Simulation summary

* aqueous equilibrium [Ti(H2O)7]⁴⁺ + Cl⁻ ⇌ [TiCl(H2O)5]³⁺ + 2 H2O: LC-ωPBE-D3(BJ)/SMD//B3LYP-D4 with no outer waters (remark: the same calculation in ωB97M-V/SMD missed its lab check; the method's mean absolute error on like measurements is 8.8 log units) binding constant expressed as log10 K at 25 °C 17.4
* amorphous Si3N4 film surface with NH2 and NH site densities of 4.3 and 4.3 nm⁻², respectively, reaction N-H* + Mo(NtBu)2(NMe2)2 → N-Mo(NtBu)2(NMe2)* + HNMe2 (Mo(NtBu)2(NMe2)2 = bis(tert-butylimido)bis(dimethylamido)molybdenum) at a full inhibitor layer of acetylacetone (enol) (bound by Hacac + NH2* → C5H7O2* + NH3; 3.4 per nm²), surface cell area 1.16 nm², p = 10 Pa: transition-state theory on ωB97M-V//r2SCAN+rVV10 (remark: not checked against measurements; crowded by its periodic images; from a constrained structure, not a true saddle; its edge-sharing tetrahedra may be unusually reactive; one patch of a glass that a learned potential made; the final products' energy is unknown; the slab has a lower form; with estimated vibrations) log10 of net reaction events per site per second at 150 °C, disregarding competing reactions -80.1, log10 of net reaction events per site per second at 250 °C, disregarding competing reactions -65.8, log10 of net reaction events per site per second at 350 °C, disregarding competing reactions -56.0
* ClF3 adsorbed on silicon (100)-(2×1) with one OH and one H on every dimer, the OH groups lined up on the same side of the row, molecularly adsorbed at 0.85 per nm²: ωB97M-V//r2SCAN+rVV10 (remark: not checked against measurements; at best metastable, as a reacted form is lower in r2SCAN+rVV10) adsorption energy, defined as E(adsorbate/surface) − E(surface) − E(free adsorbate) -0.45 eV
* interstitial C at the asymmetric 48.9° grain boundary (1 -4 0)/(-10 -2 7) (Σ51) in bcc Mo, site ranked 90 of 123 from the most stable by a learned potential, 0.81 solute atoms per nm²: r2SCAN + Landauer transport (remark: this method missed its lab check on pure metals' clean boundaries) solute-induced increase in specific grain boundary resistance 0.020 fΩ m², specific resistance 1.04 fΩ m², mean electron reflectivity seen from the (1 -4 0) grain 56.8 %, mean electron reflectivity seen from the (-10 -2 7) grain 54.7 %, area-normalised Landauer conductance, G/A 0.5368 ×10¹⁵ S/m²
* (O2)_i in amorphous In–Ga–Zn–O (In:Ga:Zn = 2:3:1), site: beside a void, form at q = 0: triplet O2, metal bonds: none on either O: HISS (remark: a learned potential made the glass; not checked against measurements, and a related check on crystals missed; one site in one model) (0/2-) thermodynamic transition level below the conduction band edge 1.10 eV, (0/1-) thermodynamic transition level below the conduction band edge 1.07 eV, (1-/2-) thermodynamic transition level below the conduction band edge 1.13 eV
* one H sitting in an O vacancy of amorphous Ga-Zn oxide having Ga:Zn = 1:5, one H–Ga bond (1.60 Å) and one H–Zn bond (1.93 Å), first O neighbour of H at 2.77 Å, defect in the +1 charge state: DFT-r2SCAN (remark: a learned potential made the glass; this method's wavenumbers just missed their lab check) maximum harmonic vibrational wavenumber of H 1696 cm-1, Bader charge of H -0.42 e
* bare W(110) surface, C atom (in C6H6N; bonded to N and 2 C, and to W of the surface) of the adsorbed product of the step aniline → NHPh* + H* (aniline dissociates at a bond to H), 0.88 nm⁻² coverage: PBEsol ΔSCF on r2SCAN+rVV10 geometries (remark: its lab check passed, but had no case like this; the product may have lower forms) E_B(C 1s) (E_F = 0, calibrated to one experimental line) 285.49 eV
* amorphous mixed oxide of indium, gallium and zinc in the atomic proportions 2:1:1, O atom (bonded to 2 In and 1 Ga; to 2 In and 2 Ga without the defect; 2.60 Å from the defect) at an O vacancy holding two H (charge 0; as two H on metals; the missing O was bonded to 1 In, 1 Ga and 1 Zn; nearest metals Zn at 1.5 Å, Ga at 2.0 Å, In at 2.2 Å, Ga at 2.8 Å and Zn at 3.7 Å): DFT-r2SCAN (remark: such values missed their lab check; a learned potential made the glass; the sign means little, as η is near 1) electric quadrupole coupling constant C_Q of the O-17 nucleus -4.09 MHz, asymmetry η_Q of the quadrupole coupling tensor 0.96
* SiClF2(a) → SiF2(a) + Cl(a) on the Si-terminated (110) face of Mo3Si: RPBE//rev-vdW-DF2 transition-state energy relative to the adsorbed reactant 0.39 eV
* elementary step CH2CHCHCH2* + * → CH2CHCCH2* + H* on Ir(111): RPBE//rev-vdW-DF2 transition-state energy relative to the adsorbed reactant 0.34 eV, E_TS relative to the gas-phase reactant -0.68 eV
* methylated amorphous SiO2 (a model of SiOCH), with 2.8 Si-CH3 and 1.4 OH per nm², carrying the product of O-H* + Ru(EtCp)(dmpd) → O-Ru(EtCp)* + Hdmpd, reaction Ru(EtCp)* + H2 → RuH(EtCp)* + H* (with that H on an atom that held the fragment), cell footprint 1.45 nm²: ωB97M-V//r2SCAN+rVV10 (remark: not checked against measurements; one patch of a glass that a learned potential made; the precursor's own reaction is doubtful; the slab may have a lower form) ΔE‡ (from the adsorbed state) 0.99 eV, transition-state energy referenced to the reactants at infinite separation 0.52 eV, reaction energy to the adsorbed products, relative to the separated reactants 0.32 eV
* argutite (germanium(IV) oxide), Al_Ge-v_O pair, charge -1, atom: Ge with 5 O at 1.91 to 1.95 Å, 1.7 Å from the defect: DFT-r2SCAN (remark: the vacancy's electrons may be shared out unevenly) net Bader charge on Ge in the ground state 1.96 e, change in Ge Bader charge relative to the perfect crystal -0.62 e